Simulation summary

r2SCAN gives an O atom (bonded to 3 Ga; 2.84 Å from the defect) at an O vacancy holding one H (charge -1; as H on metal; the missing O was bonded to 2 Ga and 1 Zn; nearest metals Ga at 1.9 Å, Zn at 2.5 Å, Ga at 2.9 Å, Ga at 3.1 Å and In at 3.6 Å) in amorphous InGaZnO₄ (remark: not checked against measurements; a learned potential made the glass; metals trap two of the electrons, and in HSE06 such forms are almost never as stable as charge +1; includes a lasting rearrangement of the glass; without the cell's charged background, about 0.2 eV higher per unit of positive charge; with the core hole its sign may differ) an initial-state oxygen 1s core-electron binding energy minus its mean value in the film without defects of 0.11 eV and a change in the atom's initial-state O 1s binding energy on introducing the defect of -0.02 eV.
r²SCAN ΔSCF on r²SCAN+rVV10 geometries gives an N atom (in C8H26N4Sn; bonded to H, 2 C and Sn) of reacted Sn(NMe2)4 (turned into C8H26N4Sn (with H2 from the slab, on O)) on α-quartz SiO2(0001) with 9.7 geminal silanols per nm² (coverage 0.70 per nm²) (remark: its lab check passed, but had no case like this; other products may be lower) a N 1s core-electron binding energy (CEBE) from the adsorbate-free substrate's vacuum level on a scale anchored to one measured line of 406.27 eV.